First-principles data

At the r2SCAN+D4 level, AlGeSe3 (space group No. 148) (temperature: 300) shows a lattice thermal conductivity in r2SCAN with dispersion forces at 300 K in the best direction of 8.8 W/(m K), a mean lattice thermal conductivity with one isotope of each element at 300 K by the Boltzmann equation in r2SCAN of 6.48 W/(m K), a share of the heat-carrying phonons' scattering that is by four-phonon collisions at 300 K by the Boltzmann equation in r2SCAN of 3.0 %, a free path beyond which half of the heat is carried at 300 K by the Boltzmann equation in r2SCAN of 73.8 nm, a lattice thermal conductivity along a at 300 K by the Boltzmann equation in r2SCAN of 8.79 W/(m K) and a lattice thermal conductivity along b at 300 K by the Boltzmann equation in r2SCAN of 8.79 W/(m K). According to r2SCAN+D4, GeTeS (space group No. 14) has a lattice thermal conductivity in r2SCAN with dispersion forces at 300 K in the best direction of 1.6 W/(m K). According to r2SCAN+rVV10, 1T-platinum(IV) sulfide has a lattice thermal conductivity in r2SCAN with dispersion forces at 300 K in the best direction of 126.9 W/(m K). At the r2SCAN+D4 level, molybdite (molybdenum(VI) oxide) shows a lattice thermal conductivity in r2SCAN with dispersion forces at 300 K in the best direction of 11.3 W/(m K). At the r2SCAN+rVV10 level, InGeSe (space group R-3m) shows a lattice thermal conductivity in r2SCAN with dispersion forces at 300 K in the best direction of 16.2 W/(m K). According to r2SCAN+D4, SiTeSe (space group No. 14) has a lattice thermal conductivity in r2SCAN with dispersion forces at 300 K in the best direction of 2.2 W/(m K). According to r2SCAN+rVV10, 3R-molybdenum diselenide has a lattice thermal conductivity in r2SCAN with dispersion forces at 300 K in the best direction of 49.6 W/(m K). According to r2SCAN+rVV10, ZrTeS (space group No. 164) (temperature: 300) (remark: without scattering by electrons; metallic, and in good metals electrons carry most of the heat; the lattice part leaves out scattering by electrons, so may be too high) has a lattice thermal conductivity in r2SCAN with dispersion forces at 300 K in the best direction of 10.7 W/(m K), a mean lattice thermal conductivity with one isotope of each element at 300 K by the Boltzmann equation in r2SCAN of 7.61 W/(m K), a lattice thermal conductivity along a at 300 K by the Boltzmann equation in r2SCAN of 10.71 W/(m K), a lattice thermal conductivity along b at 300 K by the Boltzmann equation in r2SCAN of 10.71 W/(m K) and a lattice thermal conductivity along c at 300 K by the Boltzmann equation in r2SCAN of 0.99 W/(m K).